Computed values

formula  symmetry  case  functional  remark  result
zinc-blende gallium monoarsenide  F-43m, cubic  W interstitial defect, charge +3, spin 3/2, about Td symmetry, nucleus: As with 4 Ga at 2.44 to 2.45 Å, 8.52 Å from the atom with the most spin, mean of 12 alike  PBEsol on HSE06 geometries  -  ⁷⁵As nuclear quadrupole coupling constant 9.01 MHz; Voronoi spin population of the atom 0.004 electrons
β-gallium sesquioxide  C2/m, monoclinic  As atom occupying a Ga lattice site, charge +1, spin 1/2, on the Ga site with 4 O at a mean 1.84 Å, about Cs symmetry, nucleus: As with 4 O at 1.77 to 1.92 Å, part of the defect and with the most spin  HSE  this charge is never the stable one  ⁷⁵As nuclear quadrupole coupling constant -45.3 MHz; nuclear quadrupole coupling asymmetry η 0.70; Voronoi spin population of the atom 0.323 electrons; s-orbital spin population in the atom's PAW sphere 0.191 electrons; p-orbital spin population in the atom's PAW sphere 0.052 electrons; d-orbital spin population in the atom's PAW sphere 0.008 electrons